DFT results

According to DFT (r2SCAN), MgOSc$_{4}$ (C2/c) has a calculated band gap of 0.00 eV.